Simulation summary

Within rev-vdW-DF2, the reaction Ir(C2H4)2(acac)* + O* → Ir(CH3C(O)CC(CH3)O)(C2H4)2* + OH* on Ir(211) precovered with 7.7 O per nm² (1.82 nm² cell, acac: acetylacetonate) (remark: this method missed its lab check on clean surfaces' barriers; the barrier may be too high, as the path starts above the reactants' lowest state; the clean surface's cell may differ in width; it binds differently on the clean surface) is found to have a ΔΔE_TS (covered − clean, each vs. gas phase) of 3.17 eV.